Calculated properties

The reaction PH3(g) + H* → PH2* + H2(g) (exchange with a surface group; the two bonds swap partners) at a surface Ge atom on H-covered Ge(001)-2×1 (2.56 nm² cell) was studied in r2SCAN+rVV10, where its interatomic distance of the newly created P-Ge bond in the reaction product equals 2.34 Å.
Within r2SCAN+rVV10, the reaction PH3(g) + H* → PH2* + H2(g) (exchange with a surface group; the two bonds swap partners) at a surface Ge atom next to Si on Si(001)-(2×1):H (surface supercell of 2.36 nm²) is found to have an interatomic distance of the newly created P-Ge bond in the reaction product of 2.34 Å.
Within r2SCAN+rVV10, the reaction PH3(g) → PH2* + H* (dissociative adsorption; PH2 goes to the Ge atom and H to the P atom) at the two atoms of one dimer (bare Ge and bare P) on clean Ge(001)-(2×1) (surface supercell of 2.56 nm²) is found to have an interatomic distance of the newly created P-Ge bond in the reaction product of 2.35 Å and an interatomic distance of the newly created H-P bond in the reaction product of 1.42 Å.